DFT results

At the optB88-vdW level, a free-standing 2D crystal of Hf$_{3}$Zr$_{2}$S$_{9}$Te (remark: doubtful) shows an electron affinity of 5.3 eV.

At the DFT (r2SCAN) level, the neutral point defect $\mathrm{V_{Br}}$ in a sheet of PtSe$_{2}$Br$_{2}$ (20-atom cell) (remark: doubtful) shows an electron affinity of 6.0 eV.

At the DFT (r2SCAN) level, the (110) facet of Ba$_{4}$TeI$_{4}$ in C2/m, monoclinic (9.2 Å film) shows an electron affinity of 2.5 eV.

According to rMS-RPBEl, the point defect $\mathrm{Zr_{Ti}}$ in a sheet of titanium(II) chloride (TiCl$_{2}$) (1 in 12) has an electron affinity of 3.1 eV.